Calculated properties

formula & space group & system & functional & remark & result & experiment \\
\hline
Ca2PtZn3Ga4 & P-4m2 & - & DFT-r2SCAN & - & unit cell dimension a 4.198 Å; unit-cell edge length c 10.66 Å & - \\
Ag$_2$CeIn Heusler compound & - & - & DFT-r2SCAN & - & N(E) within ~0.4 eV of E$_F$ 0.683 states/eV per atom; electron spin polarization in an energy window around E$_F$ 41.77 %; largest on-site spin moment 0.933 μ_B & ordered moment 0.95 μB (L21 Heusler, for Ce, 2 K, neutron diffraction) \\
Cu3SbTeSe3 & Cm & - & SG4 & - & N(E) within ~0.4 eV of E$_F$ 0.406 states/eV per atom & - \\
MoPd9Ag2 & P4/mmm & neutral O interstitial, 24-atom cell & BEEF-vdW & - & N(E) within ~0.4 eV of E$_F$ 0.817 states/eV per atom & - \\
MoSi2-type Au2Al & I4/mmm & (100) surface, 6.7 Å film & DFT-r2SCAN & - & N(E) within ~0.2 eV of E$_F$ 0.362 states/eV per atom & - \\
F$_8$Fe$_2$Mn & I-42m, no. 121 & (101) surface plane, 8.7-Å-thick slab & DFT-r2SCAN & not the ground state & ionisation energy 7.60 eV & - \\
Ni$_2$SiSr & Pmmn, no. 59 & - & HSE12s & - & computed energy gap 0.00 eV & - \\
Ba2BiTaO6 & R-3 & Ir substituting for Ta, 1 in 4 & DFT-r2SCAN & - & unit cell dimension a 6.077 Å; unit-cell edge length c 14.67 Å; mean dopant-site bond length (CN = 6) 1.986 Å; atomic volume change ΔΩ/Ω$_0$ -0.850 % & - \\
CuIn$_4$Pd$_2$ & R-3m, no. 166 & Cu$_\text{Pd}^{×}$ center, 28-atom supercell & r²SCAN+SOC & - & N(E) within ~0.4 eV of E$_F$ 0.408 states/eV per atom & - \\
Ba$_2$PSb$_2$Sc$_2$ & I4/mmm, no. 139 & - & DFT-r2SCAN & - & heat of formation -1.31 eV per atom & - \\
C$_4$CrMo$_2$N$_2$Nb$_3$ & C2/m, no. 12 & - & DFT-HSE06 & not the ground state; doubtful & computed energy gap 0.00 eV & - \\
PtS$_3$SnTe & P3m1, no. 156 & - & DFT-HSE06 & - & N(E) within ~0.4 eV of E$_F$ 0.281 states/eV per atom & - \\